Computed values

* GdNa<sub>2</sub>O<sub>4</sub>Tl (Fmmm, No. 69): DFT-r2SCAN maximum local spin magnetic moment μ<sub>spin</sub> within a sphere 6.83 μ_B
* K<sub>2</sub>Ni<sub>3</sub>Te<sub>4</sub> (Fmmm, No. 69): r²SCAN+rVV10 m<sub>h</sub>* along b 0.49 m_e, effective hole mass parallel to a 0.55 m_e, m*<sub>h</sub>,∥c 3.1 m_e